[HSE06 hybrid DFT] YMnPdSi2 (I-4m2), (100) surface, 8.0 Å film: E_vac − EF = 4.2 eV